Simulation summary

[transition-state theory on HSE06-D3(BJ)//r2SCAN+rVV10] H-terminated Si(001)-(2×1) under +3.0% in-plane strain, reaction PH3(g) + H* → PH2* + H2(g) (exchange with a surface group; the two bonds swap partners) at a surface Si atom, 2.51 nm² surface cell (remark: not checked against measurements): log10 r (r in s⁻¹ per free site), from the gas phase at 1 Torr and 400 °C = -10.8, log10 r (r in s⁻¹ per free site), from the gas phase at 1 Torr and 600 °C = -7.6, log10 r (r in s⁻¹ per free site), from the gas phase at 1 Torr and 800 °C = -5.5, log10 r (r in s⁻¹ per free site), from the gas phase at 1 Torr and 1000 °C = -4.0, log10(k/s⁻¹) from the adsorbed state at 400 °C = -3.7, log10(k/s⁻¹) from the adsorbed state at 600 °C = -0.1
[transition-state theory on HSE06-D3(BJ)//r2SCAN+rVV10 with a CCSD(T) cluster correction] amorphous SiO2 surface bearing 4.1 OH per square nanometer, etch step (*O)2Si(OH)2 + H3PO4(g) → (*O)Si(OH)2(OPO(OH)2) + *OH (H3PO4 breaking the Si-O back bond; once the site has reacted with 1 H2O), four-coordinate Si site, Si-O = 1.61/1.63/1.63/1.63 Å in the initial state, 1.63 Å bond dissociates, 1.45 nm² periodic cell (remark: r2SCAN+rVV10 missed its lab check on barriers; a higher saddle may lie on the way; one patch of a glass that a learned potential made; one site of one small amorphous model; the surface is metastable, as it has a lower form): log₁₀ of the barrier-crossing rate (s⁻¹ per free site) from the gas phase at 250 °C and 1 Torr = 0.4, log₁₀ of the barrier-crossing rate (s⁻¹ per free site) from the gas phase at 600 °C and 1 Torr = -0.2, log10(k/s⁻¹) for barrier crossing from the adsorbed state at 25 °C = -8.1, log10(k/s⁻¹) for barrier crossing from the adsorbed state at 250 °C = 0.7, log10(k/s⁻¹) for barrier crossing from the adsorbed state at 600 °C = 5.4